- gaseous GeMe3(NCO), name: (isocyanato)trimethylgermane: ωB97M-V//ωB97X-D3(BJ) (remark: the ion is at best metastable) C 2p character of the added electron's orbital in the geometry-optimised anion 27 %, N 2p character of the added electron's orbital in the geometry-optimised anion 21 %, O 2p character of the added electron's orbital in the geometry-optimised anion 20 %, C 2s character of the added electron's orbital in the geometry-optimised anion 14 %, fraction of the relaxed anion's excess-electron orbital outside the occupied free-atom shells 15 %, rms radius of the anion orbital holding the extra electron after geometry relaxation 1.8 Å
- antimony-doped o-Hf₀.₅Zr₀.₅O₂ (Pbcn), dopant content 12.5% of cation sites, compensating oxygen-vacancy content 3.12% of oxygen sites, stress-free, one quasi-random Hf14Zr14Sb4O62 cell: r²SCAN (remark: not checked against measurements) shortest axis of the pseudocubic unit cell 4.981 Å, second-longest pseudocubic lattice parameter 5.239 Å, longest pseudocubic lattice parameter 5.723 Å
- aqueous half-reaction [Pt(OH)6]²⁻ + 2 H⁺ + 2 e⁻ ⇌ [Pt(OH)4]²⁻ + 2 H2O: ωB97M-V/SMD//B3LYP-D4 with 12 explicit outer waters plus a DLPNO-CCSD(T) correction found without them (remark: the method's mean absolute error on like measurements is 0.09 V) standard-state reduction potential referenced to SHE 0.73 V
- Ir (Fm-3m), interstitial O, most stable site, O next to 4 Ir: r²SCAN O Bader charge -0.89 e, oxygen atomic volume V from Bader partitioning 6.9 Å^3
- gaseous SiMe2I2⁻, doublet, anion of: diiododimethylsilane: ωB97X-D3(BJ) zero-point vibrational energy 2.046 eV
- gas-phase reaction AlH2(NEtMe) → AlH(NEtMe) + H: a collision-limit estimate on ωB97M-V//PBE0-D3(BJ) (remark: not checked against measurements) upper-limit estimate of log10(k∞ / s⁻¹) at T = 200 °C -24.2, upper-limit estimate of log10(k∞ / s⁻¹) at T = 300 °C -17.1, upper-limit estimate of log10(k∞ / s⁻¹) at T = 400 °C -12.2
- a-InGaZnO₄ (cooling rate 270 K/ps), In atom (neighbours O at 2.01, 2.06, 2.14, 2.26, 2.36 and 2.51 Å; nearest metal Ga at 3.01 Å; 5.23 Å from the defect) at an O vacancy (charge +1; the missing O was bonded to 2 Ga and 1 Zn; nearest metals Ga at 1.8 Å, Ga at 2.0 Å, Zn at 2.5 Å, Zn at 3.1 Å and In at 3.3 Å): HSE06 on r²SCAN geometries (remark: not checked against measurements; a learned potential made the glass; this method's Ga and In couplings were 30 to 70% too small in two measured radicals; the isotropic part lacks core polarization; this form is never the stable one in HSE06) isotropic hyperfine constant A_iso of ¹¹⁵In 35.9 MHz, weakest principal hyperfine coupling to the indium-115 nucleus 34.9 MHz, A_mid(¹¹⁵In) (hyperfine principal value of intermediate magnitude) 35.1 MHz, ¹¹⁵In HFCC (largest-magnitude principal component) 37.7 MHz
- AlN(101̄0) with one NH₂ adsorbed at each top-layer Al site and one H at each top-layer N site, reacted HCl (split into Cl (with no bond to the surface) and H (on N)), coverage 1.08 per nm²: r²SCAN on r²SCAN+rVV10 geometries (remark: other products may be lower) change in vacuum level on adsorption (after minus before) 0.96 eV
- rutile TiO2 with 1 Zn for Ti and 2 Sb for Ti in 8 formula units, lowest arrangement found, stress-free, space group Imm2, the ideal rutile cell's axes a ≤ b: LDA (remark: the same calculation in r2SCAN+rVV10 missed its lab check; the cell is polar, so this may be a frozen ferroelectric's response; undoped rutile TiO2 comes out much too soft) soft-mode frequency along the a axis 55 1/cm, soft-mode frequency along the b axis 55 1/cm, soft TO mode frequency for E ∥ c 238 1/cm, ratio of the soft-mode dielectric strength to the ionic permittivity along a 0.56, b-axis soft-mode contribution normalized to the b-axis ionic dielectric constant 0.56, soft-mode dielectric strength normalised to the sum over all polar phonons (E ∥ c) 0.17
- monoclinic HfO2 (P21/c), Ru on Hf's site, in its lowest form at each charge: r²SCAN (remark: the supercell may bias an open shell's anisotropy; not checked against measurements) lowest of the three principal elastic dipole components, charge +1, Fermi level pinned to the VBM (positive = lattice dilation) -12.1 eV, elastic dipole tensor, middle principal component, q = +1, EF at VBM, positive if the defect expands the lattice -2.8 eV, P1 in the +1 charge state for EF = Ev (elastic dipole principal values ordered P1 ≥ P2 ≥ P3, positive for dilatation of the crystal) 3.2 eV
- gaseous HCNH, name: iminomethyl radical: binary-encounter-Bethe (BEB) theory on Hartree-Fock orbitals with an ωB97M-V threshold peak value of the total electron ionisation cross-section Q_ion 4.27 Å²
- diamond cubic silicon, Br on a lattice site, charge +1, no free-carrier scattering, 1e20 defects/cm³, 300 K, relaxation-time approximation: HSE06 (partly with r²SCAN force constants) + T-matrix and Boltzmann transport (remark: the same calculation in r2SCAN missed its lab check on dopants that give free carriers; rough, as its electronic state depends on the k-points) frequency at which the cumulative κL reaches 50% of its total 1.3 THz, phonon MFP at 50% thermal conductivity accumulation 1400 nm
- clean TiN (100) facet, reaction triazole → C2H2N3* + H* (by N-H scission, on the surface's metal atoms; triazole = 1,2,4-triazole), 1.16 nm² cell, gas at 10 Pa: transition-state theory on r²SCAN+rVV10 (remark: this method missed its lab check on sticking probabilities; assumes that the H is carried off; with estimated vibrations) lg(r_net / s⁻¹) per site, competing pathways excluded, T = 150 °C 2.0, lg(r_net / s⁻¹) per site, competing pathways excluded, T = 250 °C 2.0, lg(r_net / s⁻¹) per site, competing pathways excluded, T = 350 °C 1.7, lg(r_net / s⁻¹) per site, competing pathways excluded, T = 450 °C 1.5
- hydroxylated (1̄11) face of monoclinic-phase ZrO₂ bearing 4.5 bridging OH groups per square nanometer, surface O atom (bonded to 2 H and Zr; donating an H bond to O; 0.9 Å above the adsorbate-free surface's top heavy atom) beside reacted BuPO3H2 (split into C4H10O3P (on Zr) and H (on O)), coverage 0.75 per nm²: r²SCAN on r²SCAN+rVV10 geometries (remark: other products may be lower) initial-state Bader charge of O (no core hole) -1.34 e, Q_Bader of O (final state, incl. core-hole charge) -0.87 e
- clean NiAl (110) facet, inhibitor layer of aniline (bound by aniline → C6H6N* + ½ H2), 0.92 nm² cell: RPBE//r²SCAN+rVV10 (remark: r2SCAN+rVV10 missed its lab check on layers' densities and losses) stepwise reaction energy per added molecule for a coverage increase from 0 to 1.1 molecules/nm² 0.55 eV, stepwise reaction energy per added molecule for a coverage increase from 1.1 to 2.2 molecules/nm² 0.71 eV, stepwise reaction energy per added molecule for a coverage increase from 2.2 to 3.2 molecules/nm² 0.62 eV, stepwise reaction energy per added molecule for a coverage increase from 3.2 to 4.3 molecules/nm² 0.89 eV, stepwise reaction energy per added molecule for a coverage increase from 4.3 to 5.4 molecules/nm² 3.24 eV
- free-standing (10-11) film of 8 cation layers cut from hexagonal (P-3m1) La2O3, indexed on a 3.9 × 3.9 × 6.1 Å cell, bare: one-shot HSE06 on r²SCAN+rVV10 orbitals and geometries (remark: not checked against measurements) surface energy γ (mean of both faces) 1.20 J m⁻², energy relative to the bulk hexagonal (P-3m1) phase 256.7 meV per cation